{"formula": "GaIn3As4", "sg": "P2/m", "case": "at 3 GPa", "xc": "r2SCAN meta-GGA", "first-shell Ga bond distance (max.) [Å]": 2.718, "ΔV/V [%]": -3.763}
{"formula": "GaAl4N5", "sg": "Imm2", "case": "-0.5% uniaxial strain along [100]", "xc": "r2SCAN meta-GGA", "first-shell Ga bond distance (max.) [Å]": 1.955, "average Poisson strain [%]": 0.114}
{"formula": "ScGa2AlN4", "sg": "Cmmm", "case": "+3% biaxial strain in the (010) plane", "xc": "r2SCAN meta-GGA", "first-shell Ga bond distance (max.) [Å]": 2.200, "strain perpendicular to the (010) plane [%]": -2.378}
{"formula": "AlGa2BP4", "sg": "#38", "case": "uniaxially strained by -1.5% along [010]", "xc": "r2SCAN meta-GGA", "first-shell Ga bond distance (max.) [Å]": 2.386, "average Poisson strain [%]": 0.348}
{"formula": "ordered Sc0.75Ga0.25N", "sg": "#65", "case": "biaxial ε_∥ = -1.5%, (010) plane", "xc": "r2SCAN meta-GGA", "first-shell Ga bond distance (max.) [Å]": 2.338, "strain perpendicular to the (010) plane [%]": 1.426}
{"formula": "Ga3AgSc2", "sg": "#25", "case": "at 12 GPa", "xc": "r2SCAN meta-GGA", "remark": "doubtful: two programs disagree under PBEsol", "first-shell Ga bond distance (max.) [Å]": 2.490}
{"formula": "GaSc2N3", "sg": "#71", "case": "biaxial ε_∥ = +1.2%, (001) plane", "xc": "r2SCAN meta-GGA", "first-shell Ga bond distance (max.) [Å]": 2.273, "strain perpendicular to the (001) plane [%]": -0.557}
{"formula": "ordered GaSe0.75S1.25", "sg": "#1", "case": "biaxial ε_∥ = +1.2%, (001) plane", "xc": "r2SCAN meta-GGA", "first-shell Ga bond distance (max.) [Å]": 2.479, "strain perpendicular to the (001) plane [%]": -1.500}
{"formula": "ScGaAl2N4", "sg": "Pm", "case": "at 16 GPa", "xc": "r2SCAN meta-GGA", "first-shell Ga bond distance (max.) [Å]": 1.944, "ΔV/V [%]": -7.308}
{"formula": "GaAlBaSe4", "sg": "#40", "xc": "r2SCAN meta-GGA", "first-shell Ga bond distance (max.) [Å]": 2.446}
{"formula": "AlGa5P4Sb2", "sg": "#25", "case": "biaxial ε_∥ = -1.5%, (001) plane", "xc": "HSE06 hybrid DFT", "first-shell Ga bond distance (max.) [Å]": 2.594, "strain perpendicular to the (001) plane [%]": 1.290}
{"formula": "Ga2Ag2GeO6", "sg": "#12", "case": "at 9 GPa", "xc": "DFT (PBEsol)", "first-shell Ga bond distance (max.) [Å]": 1.982, "ΔV/V [%]": -8.513}
{"formula": "AlGa4In2P7", "sg": "#44", "case": "uniaxially strained by -2% along [100]", "xc": "r2SCAN meta-GGA", "first-shell Ga bond distance (max.) [Å]": 2.383, "average Poisson strain [%]": 0.467}
{"formula": "ordered Ga0.2Al0.8P0.2As0.8", "sg": "#44", "case": "at 6 GPa", "xc": "r2SCAN meta-GGA", "first-shell Ga bond distance (max.) [Å]": 2.402, "ΔV/V [%]": -6.471}
{"formula": "CdInGaSe2Te2", "sg": "C2", "case": "at 3 GPa", "xc": "r2SCAN meta-GGA", "first-shell Ga bond distance (max.) [Å]": 2.593, "ΔV/V [%]": -7.734}
{"formula": "TiV2Ga3", "sg": "Cmmm", "case": "-1.2% uniaxial strain along [010]", "xc": "r2SCAN meta-GGA", "first-shell Ga bond distance (max.) [Å]": 2.782, "average Poisson strain [%]": 0.457}
{"formula": "Ga3Rh6Zr2Hf", "sg": "#71", "case": "at 2.5 GPa", "xc": "r2SCAN meta-GGA", "first-shell Ga bond distance (max.) [Å]": 2.973, "ΔV/V [%]": -1.212}
{"formula": "Ga2IrSc", "sg": "#63", "case": "uniaxially strained by +3% along [010]", "xc": "r2SCAN meta-GGA", "first-shell Ga bond distance (max.) [Å]": 3.256, "average Poisson strain [%]": -1.059}
{"formula": "ordered Al1.5Ga0.5CO", "sg": "#42", "xc": "r2SCAN meta-GGA", "first-shell Ga bond distance (max.) [Å]": 1.905}
{"formula": "ordered In0.25Ga0.5Al0.25As", "sg": "#38", "case": "uniaxially strained by -1% along [100]", "xc": "HSE06 hybrid DFT", "first-shell Ga bond distance (max.) [Å]": 2.509, "average Poisson strain [%]": 0.235}
{"formula": "ordered Ga0.75Al0.25As0.25Sb0.75", "sg": "#25", "case": "biaxial ε_∥ = -1.2%, (100) plane", "xc": "r2SCAN meta-GGA", "first-shell Ga bond distance (max.) [Å]": 2.649, "strain perpendicular to the (100) plane [%]": 0.674}
{"formula": "InGa3AsBi3", "sg": "Amm2", "case": "-0.5% biaxial strain in the (001) plane", "xc": "r2SCAN meta-GGA", "first-shell Ga bond distance (max.) [Å]": 2.779, "strain perpendicular to the (001) plane [%]": 0.493}
{"formula": "ordered Ga0.2In0.8P0.4As0.6", "sg": "#44", "xc": "r2SCAN meta-GGA", "first-shell Ga bond distance (max.) [Å]": 2.492}
{"formula": "BiGaO4", "sg": "#65", "xc": "r2SCAN meta-GGA", "first-shell Ga bond distance (max.) [Å]": 2.012}
{"formula": "Ga6InP7", "sg": "#44", "case": "biaxial ε_∥ = +1.6%, (001) plane", "xc": "DFT (PBEsol)", "first-shell Ga bond distance (max.) [Å]": 2.386, "strain perpendicular to the (001) plane [%]": -1.497}
{"formula": "InGa3AsSb3", "sg": "Cm", "case": "at 1.5 GPa", "xc": "r2SCAN meta-GGA", "first-shell Ga bond distance (max.) [Å]": 2.930, "ΔV/V [%]": -2.561}
{"formula": "GaTiSi", "sg": "#63", "case": "at 6 GPa", "xc": "r2SCAN meta-GGA", "first-shell Ga bond distance (max.) [Å]": 3.091, "ΔV/V [%]": -4.329}
{"formula": "GaInNAs", "sg": "Pmn21", "case": "-1% biaxial strain in the (001) plane", "xc": "r2SCAN meta-GGA", "first-shell Ga bond distance (max.) [Å]": 1.936, "strain perpendicular to the (001) plane [%]": 1.105}
{"formula": "monoclinic gallium oxide", "case": "biaxial ε_∥ = -3%, (001) plane", "xc": "r2SCAN meta-GGA", "first-shell Ga bond distance (max.) [Å]": 2.031, "strain perpendicular to the (001) plane [%]": 2.145}
{"formula": "ordered Ga0.25Al0.75P0.75Sb0.25", "sg": "#8", "case": "at 4 GPa", "xc": "HSE06 hybrid DFT", "first-shell Ga bond distance (max.) [Å]": 2.405, "ΔV/V [%]": -4.607}
{"formula": "GaCuSeTe", "sg": "#24", "case": "biaxial ε_∥ = +0.8%, (100) plane", "xc": "r2SCAN meta-GGA", "first-shell Ga bond distance (max.) [Å]": 2.618, "strain perpendicular to the (100) plane [%]": -0.894}
{"formula": "GaLaSe2", "sg": "#4", "case": "biaxial ε_∥ = +1%, (001) plane", "xc": "HSE06 hybrid DFT", "first-shell Ga bond distance (max.) [Å]": 3.343, "strain perpendicular to the (001) plane [%]": -0.475}